Task: estimate the r2SCAN result for tetragonal dititanium nitride [P42/mnm, No. 136] (anti-rutile-type structure, in shear on (010) along [001], other stresses relaxed).
Answer: separation of the titanium–nitrogen neighbours most extended by the load when sheared to 17.5% strain 2.167 angstrom, separation of the titanium–nitrogen neighbours most extended by the load when sheared to 18.4% strain 2.170 angstrom, separation of the titanium–nitrogen neighbours most extended by the load when sheared to 19.2% strain 2.163 angstrom and separation of the titanium–nitrogen neighbours most extended by the load when sheared to 21% strain 2.159 angstrom